[PBE+D3(BJ)] AlB5N3P3 (#8) (remark: doubtful): orientationally averaged effective hole mass (harmonic average) = 0.432 m_e
[DFT-PBEsol] Ga4Sb3Bi (#25) (remark: doubtful): near-Fermi-level density of states (DOS, window half-width ≈ 0.2 eV) = 0.021 states/eV per atom